First-principles data

DFT-PBE run on tetrataenite (FeNi) (remark: doubtful: it includes the strain energy of another functional's geometry) finished: relative energy E_rel vs. the CsCl-type polymorph = -149.2 meV per atom
PET-OMat-S (machine-learned potential) run on LiAu (lithium auride) (R-3m) finished: relative energy E_rel vs. the CsCl-type polymorph = 129.9 meV per atom